compound; symmetry; case; method; result
europium bismuth sulfide Eu2BiS4; #62; (1 0 1) slab, top layer Bi, then S and Eu; DFT (r2SCAN); outer atoms move out from slab middle (Bi) 0.78 Å
MgVO3; Cmcm; (111) surface, ending in O over O and MgV; r2SCAN+U; outer atoms move out from slab middle (O) -0.03 Å
Ru2TiSi; Fm-3m; (111) surface, ending in half a plane of Ti over Ru; DFT (r2SCAN); outer atoms move out from slab middle (Ti) -0.17 Å
Nb3CrB7; Cmcm; (100) surface, ending in Nb3CrB7 over Nb3CrB7; DFT (r2SCAN); outer atoms move out from slab middle (Cr) 0.15 Å
Zn2P2Se6; R-3; (10-14) surface, ending in Se (out of ZnSe2) over ZnSe (out of ZnSe2) and P; r2SCAN+rVV10; outer atoms move out from slab middle (Se) -0.02 Å
thorium phosphide ThP2; #62; (1 0 1) slab, top layer ThP, then P; DFT (r2SCAN); "outer atoms move out from slab middle (P) -0.02 Å; outer atoms move out from slab middle (Th) -0.25 Å"
Ce-Pd-Ga compound CePdGa3; #63; (1 1 0) slab, top layer Ga, then 2 Ga; DFT (r2SCAN); outer atoms move out from slab middle (Ga) -0.06 Å
B2 ZrRu; Pm-3m; (111) surface, ending in half a plane of Ru over Zr; DFT (r2SCAN); outer atoms move out from slab middle (Ru) -0.44 Å